{"compound": "monoclinic Rb2CrF6", "space_group": "C2/m", "method": "r2SCAN+rVV10", "remark": "the magnetic order is undecided", "magnetization M [Bohr magnetons per atom]": 0.22}
{"compound": "triclinic Ca2MnSbO6", "space_group": "P-1", "method": "r2SCAN+U+rVV10", "magnetization M [Bohr magnetons per atom]": 0.40}
{"compound": "monoclinic Au2SiS4", "space_group": "P2/c", "method": "r2SCAN+rVV10", "magnetization M [Bohr magnetons per atom]": 0.00}
{"compound": "tetragonal NaBe2AlSe4", "space_group": "I-4", "method": "HSE06 hybrid DFT", "magnetization M [Bohr magnetons per atom]": 0.00}
{"compound": "CsTlCl2", "space_group": "Fm-3m", "method": "r2SCAN+rVV10", "magnetization M [Bohr magnetons per atom]": 0.00}
{"compound": "monoclinic Li3PdH7", "space_group": "Cm", "method": "r2SCAN meta-GGA", "magnetization M [Bohr magnetons per atom]": 0.00}
{"compound": "triclinic KLaTiTcO6", "space_group": "P1", "method": "r2SCAN meta-GGA", "magnetization M [Bohr magnetons per atom]": 0.00}
{"compound": "tetragonal MnCrAsO6", "space_group": "P42nm", "method": "PBE+U", "magnetization M [Bohr magnetons per atom]": 0.00}